DFT results

1. amorphous InGaZnO4 of low density (5.53 g/cm³), O atom (bonded to 2 In and 1 Ga at 1.82 to 2.18 Å), defect-free, quenched sample 4: r2SCAN with semicore states (remark: such values missed their lab check; a learned potential made the glass) quadrupole coupling C_Q of ¹⁷O 3.98 MHz